DFT-r2SCAN run on monoclinic RhCu2Al6 (C2/m), under 15 GPa pressure finished: atomic volume = 14.6 Å³ per atom
PBE+D3 run on rhombohedral ZnSiN2 (R3m) finished: calculated minimum direct band gap = 0.789 eV